{"formula": "the Ta-terminated rock-salt TaN(111) / fcc Rh(111) junction", "case": "listed from the bottom up, matched at 3:4 surface cells, strained by up to 0.1%, each crystal's close-packed rows turned from the last one's by 30°", "xc": "PBEsol", "remark": "the same calculation in r2SCAN missed its lab check; an idealized interface", "work of adhesion (between the lower TaN and the upper Rh) [J/m²]": 6.13}
{"formula": "niobium–iridium interface formed by joining the bcc Nb(110) and fcc Ir(111) surfaces", "case": "lower crystal first, 5:6 ratio of surface cells, max. strain 0.6%, 19° between close-packed directions of adjacent crystals", "xc": "r2SCAN", "remark": "this method missed its lab check; an idealized interface", "work of adhesion (between the lower Nb and the upper Ir) [J/m²]": 5.29}
{"formula": "the hcp Ru(0001) / Mo-terminated A15 Mo3Si(001) junction", "case": "listed from the bottom up, matched at 15:4 surface cells, strained by up to 1.1%, each crystal's close-packed rows turned from the last one's by 14°", "xc": "PBEsol", "remark": "the same calculation in r2SCAN missed its lab check; an idealized interface", "work of adhesion (between the lower Ru and the upper Mo3Si) [J/m²]": 5.37}
{"formula": "the Ta-terminated rock-salt TaN(111) / C11b MoSi2(110) junction", "case": "listed from the bottom up, matched at 7:3 surface cells, strained by up to 2.6%, each crystal's close-packed rows turned from the last one's by 19°", "xc": "RPBE", "remark": "the same calculation in r2SCAN missed its lab check; an idealized interface", "work of adhesion (between the lower TaN and the upper MoSi2) [J/m²]": 4.17}
{"formula": "fcc Ir(111) / 1 atomic plane of bcc Ta(110) / fcc Ir(111) junction", "case": "stack listed bottom to top, 6:5:6 surface unit cells, maximum strain 0.9%, twist between close-packed rows of successive crystals 19° then 19°, leads aligned", "xc": "r2SCAN", "remark": "this method missed its lab check; an idealized interface", "work of adhesion (between the Ta and the upper Ir) [J/m²]": 5.97}
{"formula": "coincidence interface of tetragonal MoSi2(110) with β-Si3N4(0001)", "case": "3:1 lattice match, 29.9° rotation, strains of 3.1% and 2.8% in Si3N4", "xc": "RPBE", "remark": "the same calculation in r2SCAN missed its lab check; an idealized interface; a lower structure may exist", "work of adhesion [J/m²]": 1.76, "work of separation (each face keeping its interfacial atoms) [J/m²]": 1.76}
{"formula": "rock-salt TiN(001) / C11b MoSi2(110) junction", "case": "lower crystal first, 12:6 ratio of surface cells, max. strain 2%, 3° between close-packed directions of adjacent crystals", "xc": "RPBE", "remark": "the same calculation in r2SCAN missed its lab check; an idealized interface", "work of adhesion (between the lower TiN and the upper MoSi2) [J/m²]": 0.77}
{"formula": "fcc Cu(111) / 1 atomic plane of bcc Mo(110) / fcc Cu(111) junction", "case": "stack listed bottom to top, 10:8:10 surface unit cells, maximum strain 1.1%, twist between close-packed rows of successive crystals 6° then 6°, leads aligned", "xc": "RPBE", "remark": "the same calculation in r2SCAN missed its lab check; an idealized interface", "work of adhesion (between the Mo and the upper Cu) [J/m²]": 3.08}
{"formula": "Ti-terminated C49 TiSi2(010) / 7 atomic planes of N-terminated rock-salt TiN(111) / Ti-terminated C49 TiSi2(010) junction", "case": "listed bottom to top, 3:5:3 surface-cell match, strain ≤ 2.2%, close-packed rows parallel", "xc": "PBEsol", "remark": "the same calculation in r2SCAN missed its lab check; an idealized interface; a lower structure may exist", "work of adhesion (between the TiN and the upper TiSi2) [J/m²]": 4.12}
{"formula": "Si-terminated fluorite CoSi2(111) / 4 atomic planes of bcc W(110) / Si-terminated fluorite CoSi2(111) junction", "case": "stack listed bottom to top, 8:15:8 surface unit cells, maximum strain 3.4%, twist between close-packed rows of successive crystals 5° then 5°, leads aligned", "xc": "RPBE", "remark": "the same calculation in r2SCAN missed its lab check; an idealized interface", "work of adhesion (between the W and the upper CoSi2) [J/m²]": 3.09}
{"formula": "fcc Ir(111) / 1 atomic plane of rock-salt TiN(001) / fcc Ir(111) junction", "case": "stack listed bottom to top, 16:11:16 surface unit cells, maximum strain 2.4%, twist between close-packed rows of successive crystals 4° then 4°, leads aligned", "xc": "r2SCAN", "remark": "this method missed its lab check; an idealized interface", "work of adhesion (between the TiN and the upper Ir) [J/m²]": 2.27}
{"formula": "interface of fcc Cu(111) with overlying CsCl-type OsAl(110)", "case": "lower crystal first, 12:5 ratio of surface cells, max. strain 1.7%, 5° between close-packed directions of adjacent crystals", "xc": "PBEsol", "remark": "the same calculation in r2SCAN missed its lab check; an idealized interface", "work of adhesion (between the lower Cu and the upper OsAl) [J/m²]": 3.64}
{"formula": "junction of (001)-oriented rock-salt TiN with (111)-oriented face-centered cubic aluminum", "case": "layers bottom-up, 10:12 surface cells, max. strain 3%, close-packed directions parallel", "xc": "RPBE", "remark": "the same calculation in r2SCAN missed its lab check; an idealized interface", "work of adhesion (between the lower TiN and the upper Al) [J/m²]": 0.59}
{"formula": "MnP-type NiSi(010) / CsCl-type RhAl(110) junction", "case": "lower crystal first, 4:9 ratio of surface cells, max. strain 2.1%, 9° between close-packed directions of adjacent crystals", "xc": "PBEsol", "remark": "the same calculation in r2SCAN missed its lab check; an idealized interface", "work of adhesion (between the lower NiSi and the upper RhAl) [J/m²]": 3.25}
{"formula": "hcp-Ru(0001)/rocksalt-TiN(001) (4 atomic layers)/hcp-Ru(0001) junction", "case": "written from the bottom layer up, lattice-matched with 16:11:16 surface cells, strains up to 2.1%, close-packed rows misoriented by 4° at the lower interface and 4° at the upper", "xc": "RPBE", "remark": "the same calculation in r2SCAN missed its lab check; an idealized interface", "work of adhesion (between the TiN and the upper Ru) [J/m²]": 1.39}
{"formula": "bcc Mo(001) / Al-terminated CsCl-type RuAl(001) junction", "case": "bottom-up, ≤ 2.8% lattice strain, aligned close-packed directions", "xc": "PBEsol", "remark": "the same calculation in r2SCAN missed its lab check; an idealized interface", "work of adhesion (between the lower Mo and the upper RuAl) [J/m²]": 4.42}
{"formula": "fcc Cu(111) / 4 atomic planes of W2N (fcc metal with ordered N in half of its octahedral holes)(001) / fcc Cu(111) junction", "case": "layers given from bottom to top, coincidence supercell of 10:3:10 surface cells, strain ≤ 1.4%, close-packed directions rotated by 14° then 14° from one crystal to the next, leads in twin orientation", "xc": "r2SCAN", "remark": "this method missed its lab check; an idealized interface", "work of adhesion (between the W2N and the upper Cu) [J/m²]": 2.72}
{"formula": "fcc Cu(111) / W-terminated W5Si3-type W5Si3(110) junction", "case": "layers bottom-up, 12:2 surface cells, max. strain 1.8%, close-packed directions parallel", "xc": "PBEsol", "remark": "the same calculation in r2SCAN missed its lab check; an idealized interface; a lower structure may exist", "work of adhesion (between the lower Cu and the upper W5Si3) [J/m²]": 3.81}
{"formula": "Al-terminated θ-CuAl2(110) / MnP-type NiSi(010) junction", "case": "lower crystal first, 4:3 ratio of surface cells, max. strain 2.5%, 13° between close-packed directions of adjacent crystals", "xc": "r2SCAN", "remark": "this method missed its lab check; an idealized interface", "work of adhesion (between the lower CuAl2 and the upper NiSi) [J/m²]": 2.31}
{"formula": "fcc Cu(111)–I4/mmm Pt2Si(112) contact", "case": "lower crystal first, 16:4 ratio of surface cells, max. strain 2.4%, 10° between close-packed directions of adjacent crystals", "xc": "r2SCAN", "remark": "this method missed its lab check; an idealized interface", "work of adhesion (between the lower Cu and the upper Pt2Si) [J/m²]": 2.50}
{"formula": "coincidence interface of Ir(111) with Si-terminated 3C-SiC(111)", "case": "4:3 lattice match, 30° rotation, strains of 1.9% and 1.9% in SiC", "xc": "r2SCAN", "remark": "this method missed its lab check; an idealized interface", "work of adhesion [J/m²]": 4.42}
{"formula": "CsCl-type RhAl(110) / C11b WSi2(110) junction", "case": "lower crystal first, 11:8 ratio of surface cells, max. strain 2.1%, 13° between close-packed directions of adjacent crystals", "xc": "r2SCAN", "remark": "this method missed its lab check; an idealized interface", "work of adhesion (between the lower RhAl and the upper WSi2) [J/m²]": 2.90}
{"formula": "Ta-terminated NaCl-type TaN(111)/fcc Ir(111) heterostructure", "case": "lower crystal first, 3:4 ratio of surface cells, max. strain 0.5%, 30° between close-packed directions of adjacent crystals", "xc": "RPBE", "remark": "the same calculation in r2SCAN missed its lab check; an idealized interface", "work of adhesion (between the lower TaN and the upper Ir) [J/m²]": 5.29}
{"formula": "coincidence interface of Ru(0001) with β-Si3N4(0001)", "case": "25:3 lattice match, 30° rotation, strains of 2.6% and 2.6% in Si3N4", "xc": "PBEsol", "remark": "the same calculation in r2SCAN missed its lab check; an idealized interface", "work of adhesion [J/m²]": 2.83}